* HgGaAlSeTe$_3$ in P1, no. 1: mBEEF hole mass (harmonic mean over directions) 0.345 m_e
* Be2Zn3STe4 in R3m: DFT-r2SCAN hole mass (harmonic mean over directions) 0.297 m_e
* RaAl2Br6 in R3: rVV10 (remark: doubtful) hole mass (harmonic mean over directions) 2.274 m_e
* ordered Zn$_{0.5}$Cd$_{0.25}$Hg$_{0.25}$Se in I$\bar{4}$2m, no. 121: DFT-PBEsol hole mass (harmonic mean over directions) 0.089 m_e, shear modulus (Hill average) 20.45 GPa, Young's modulus (Hill average) 54.88 GPa, elastic constant C11 73.11 GPa, elastic constant C12 48.92 GPa, elastic constant C13 50.11 GPa
* Zn$_2$HfO$_4$ in Cmmm, no. 65: MS2 (remark: doubtful) hole mass (harmonic mean over directions) 1.699 m_e
* NaBiSeTe in R3m: WC (remark: doubtful) hole mass (harmonic mean over directions) 0.549 m_e
* BaCa$_2$F$_6$ in Immm, no. 71: r2SCAN+rVV10 (remark: doubtful) hole mass (harmonic mean over directions) 3.296 m_e
* K$_2$RbTlI$_4$ in P2/m, no. 10: TASK (remark: doubtful) hole mass (harmonic mean over directions) 2.479 m_e
* Sc2GaAlN4 in I-4: DFT-PBEsol hole mass (harmonic mean over directions) 2.643 m_e, shear modulus (Hill average) 55.99 GPa, Young's modulus (Hill average) 151.1 GPa, elastic constant C11 219.8 GPa, elastic constant C12 139.7 GPa
* Cs$_2$AlF$_5$ in P4/mmm, no. 123: mTASK hole mass (harmonic mean over directions) 5.359 m_e
* MgAl$_4$As$_4$Se in R3m, no. 160: TASK hole mass (harmonic mean over directions) 0.418 m_e
* ZnSnSeO$_6$ in P312, no. 149: DFT (LDA) (remark: doubtful) hole mass (harmonic mean over directions) 3.233 m_e
* KRbLaSbSe$_4$ in P2/m, no. 10: r2SCAN+SOC (remark: doubtful) hole mass (harmonic mean over directions) 0.780 m_e
* Pb2CaMoO6 in C2/m: revTPSS hole mass (harmonic mean over directions) 0.735 m_e
* ordered Mg$_{0.5}$CdZn$_{0.5}$SO in Pm, no. 6: DFT-PBEsol hole mass (harmonic mean over directions) 0.443 m_e, shear modulus (Hill average) 19.91 GPa, Young's modulus (Hill average) 55.41 GPa, highest zone-centre vibration of the computed cell 552.0 cm⁻¹, energy of mixing from MgCd2ZnO4 and MgCd2ZnS4 in the Pm structure 3.453 meV/atom, Poisson's ratio (Hill average) 0.391
* ordered Rb$_2$Sr$_2$As$_{0.5}$P$_{0.5}$Bi in I4mm, no. 107: DFT-PBEsol (remark: doubtful) hole mass (harmonic mean over directions) 0.765 m_e